Simulation summary

We ran RPBE ΔSCF on r2SCAN+rVV10 geometries on an O atom (bonded to 2 Si of the surface) of adsorbed atomic O on pristine NiSi(010) in the Pnma setting with b as the smallest lattice parameter (surface concentration Γ = 0.89 nm⁻²) (remark: its lab check passed, but had no case like this; the thin slab distorts; the surface is metastable, as it has a lower form; a bond of the surface opens) and found that its O 1s binding energy (referenced to the Fermi level, calibrated to one measured line) is 530.39 eV.